Computed values

formula & space group & system & theory & remark & r$_{min}$(Sc–N), charge state q = +2 [Å] & Δr(Sc) from the lattice site, q = +2 [Å] & r$_{min}$(Sc–N), charge state q = +1 [Å] & Δr(Sc) from the lattice site, q = +1 [Å] \\
\hline
yttrium aluminum nitride (YAl$_{3}$N$_{4}$) & Cm & scandium at the aluminum position, an ordered alloy, on the 2a site with 4 N neighbours at a mean 1.95 Å & r2SCAN & this charge state isn't settled & 2.07 & 0.63 & 2.03 & 0.17 \\